First-principles data

- Pt2Ti2GeSi [Pmn21]: MS2 (remark: doubtful: the average over energy may be far from the value at the Fermi level itself, and can even change the other way) DOS within ~0.4 eV of EF 0.409 states/eV per atom
- NbP(110) surface [I41md], film thickness 4.7 Å: DFT-LDA (remark: doubtful: it includes the strain energy of another functional's geometry) specific surface energy 2.4 J/m2
- Zr2CN(11-20) surface [R-3m], film thickness 4.9 Å: GGA-PBEsol specific surface energy 3.4 J/m2
- Ga2InN3 [P3m1], Mg substituting for In, 1 in 4: RPBE+D3 calculated widest band gap in the vicinity of the Fermi level 0.989 eV, calculated E_LUMO − E_HOMO 0.000 eV
- Ge5STe4(010) surface [Cm], film thickness 6.1 Å: DFT-LDA electron affinity χ 4.5 eV
- HfGeO4 [C2/c], neutral Ge-on-Hf antisite defect (Ge_Hf), 24-site supercell: HSE06@PBE calculated widest band gap in the vicinity of the Fermi level 3.617 eV, calculated E_LUMO − E_HOMO 3.617 eV
- Ga3InO6 [R3]: revPBE (remark: doubtful: it includes the strain energy of another functional's geometry) mixing energy relative to Ga2O3 and In2O3 in the R-3c structure 21.89 meV atom⁻¹
- alpha-GeSe [Pnma], neutral Ge interstitial, 32-atom cell, Se-rich: rVV10 formation energy E_f 2.4 eV